Calculated properties

crystal & case & functional & shortest Ru–Ge separation, defect charge +1 [Å] & shortest Ru–Ge separation, defect charge -1 [Å] & shortest Ru–Ge separation, defect charge -2 [Å] \\
\hline
rhombohedral GeTe & $\mathrm{Ru_{i}}$ center & r2SCAN+rVV10 & 2.46 & 2.47 & 2.43 \\